V₄CaO₉ [P4/n, no. 85]
functional: r2SCAN+U
remark: the magnetic order is undecided
net moment: 0.00 μB/atom

MgAgSb [I-4c2], (110) surface
functional: r2SCAN meta-GGA
remark: perhaps lowered by a distortion
surface energy: 0.52 J/m2

CuBe2GaTe4 [I-4]
functional: HSE06 hybrid DFT
energy of formation: -0.45 eV/atom

Hf₂CBi [P6₃/mmc, no. 194]
functional: anisotropic Eliashberg theory in r2SCAN
superconducting temperature by anisotropic Eliashberg theory in r2SCAN: 1.2 K

Pb₄Tl₂Ba [C2/m, no. 12]
functional: r2SCAN, with independent particles
film's extinction coefficient k at 193 nm: 1.68
film's refractive index n at 193 nm: 0.56

tetragonal copper(II) chromite [I4₁/amd, no. 141]
functional: Boltzmann equation in r2SCAN+U
remark: without scattering by spins
ratio of the lattice thermal conductivity in r2SCAN+U at 300 K in the best direction to that in the worst: 1.13
lattice thermal conductivity in r2SCAN+U at 300 K in the worst direction: 6.04 W/(m K)
mean lattice thermal conductivity at 300 K by the Boltzmann equation in r2SCAN+U: 6.56 W/(m K)

Pt₆NbZr [P4/mmm, no. 123]
functional: r2SCAN meta-GGA
density: 17.60 g/cm³
energy above competing phases: 101 meV/atom
cohesive energy: 6.57 eV/atom
states at Fermi level: 0.63 per eV per atom

AgNdO₂ [R3̄m, no. 166], temperature: 300, mass of: Ag, mass: 25.0
functional: Boltzmann equation in the hybrid HSE06, with Ag's mass set to 25
mean lattice thermal conductivity at 300 K by the Boltzmann equation in HSE06, with one element's mass changed: 17.99 W/(m K)
lattice thermal conductivity in its best direction at 300 K by the Boltzmann equation in HSE06, with one element's mass changed: 18.70 W/(m K)
lattice thermal conductivity in its worst direction at 300 K by the Boltzmann equation in HSE06, with one element's mass changed: 17.63 W/(m K)
ratio of the best direction's lattice thermal conductivity to the worst's at 300 K by the Boltzmann equation in HSE06, with one element's mass changed: 1.06
mean lattice thermal conductivity with one isotope of each element at 300 K by the Boltzmann equation in HSE06, with one element's mass changed: 18.36 W/(m K)
mean width of the phonons, as a share of their frequency, at 300 K by the Boltzmann equation in HSE06, with one element's mass changed: 1.93 %